formula & system & theory & remark & result \\
\hline
amorphous InGaZnO$_4$ & O atom (bonded to 2 In, 1 Ga and 1 Zn; 2.97 Å from the defect) at an O vacancy holding two H (charge 0; as one H on metal and a hydroxyl; the missing O was bonded to 3 In; nearest metals In at 2.0 Å, In at 2.1 Å, In at 2.3 Å, Zn at 3.0 Å and Zn at 3.2 Å) & LAK on r2SCAN geometries & such values missed their lab check; a learned potential made the glass; it may ionize in a larger cell; includes a lasting rearrangement of the glass & quadrupole coupling C_Q of ¹⁷O -1.66 MHz \\
amorphous SiO$_2$ surface with an OH density of 4.1 nm⁻² & reaction O-H* + HfCl4 → O-HfCl3* + HCl at a full inhibitor layer of (3-aminopropyl)triethoxysilane (bound by APTES + H* → SiC7H18NO2* + C2H6O; 1.4 per nm²), less one molecule per cell,, 1.45 nm² cell & r2SCAN+rVV10 & one patch of a glass that a learned potential made; the slab has a lower form & reacting H-Cl distance at the transition state 1.36 Å; reacting Hf-O distance at the transition state 2.06 Å; reacting O-H distance at the transition state 1.61 Å; reacting Hf-Cl distance at the transition state 2.88 Å \\
HCOOH(ads) on F-precovered Mo(110) with an F areal density of 10.7 × 10^14 cm⁻² & 1.12 nm² cell & RPBE//rev-vdW-DF2 & the same calculation in rev-vdW-DF2 missed its lab check on clean surfaces; the layer rearranges into a higher form than its reference, and a lower one may exist; the layer has a lower arrangement that the search missed & adsorption energy (negative if bound) -0.36 eV; change in adsorption energy from the clean surface (positive if weaker) 0.31 eV \\
hydroxylated m-HfO$_2$($\bar{1}$11) surface (OH coverage: 2.3 nm⁻² terminal, 2.3 nm⁻² bridging) & band of the O-H stretch of OH bonded to Hf (3 modes per cell) at the reacting site before the step O-H* + HfI4 → O-HfI3* + HI, 1.3 nm² cell & GGA-PBEsol & such values missed their lab check in r2SCAN+rVV10 & harmonic wavenumber (intensity-weighted mean) 3704 cm-1 \\
CHCHCCHO on Ru(10$\bar{1}$5) & - & rev-vdW-DF2 & - & shortest bond from adsorbate C to surface Ru 2.07 Å; shortest bond from adsorbate O to surface Ru 2.08 Å; C-H bond length within the adsorbate 1.10 Å; longest C-C bond length within the adsorbate 1.45 Å; C-O bond length within the adsorbate 1.35 Å \\